According to r2SCAN on HSE06 geometries, the Al–N complex (Al(Hf)–N(O)) in orthorhombic HfO2 (hafnium oxide) [Pca2_1, no. 29] (charge +3, spin 1/2, on the O site with 3 Hf at a mean 2.10 Å, about C1 symmetry, nucleus: Hf with 7 O at 2.06 to 2.29 Å, 3.08 Å from the atom with the most spin) (remark: the electron may be partly the host's own; the isotropic part lacks core polarization) has an isotropic ¹⁷⁷Hf hyperfine coupling a of 21.6 MHz and an axial ¹⁷⁷Hf hyperfine coupling b (A∥ = a + 2b) of 2.92 MHz.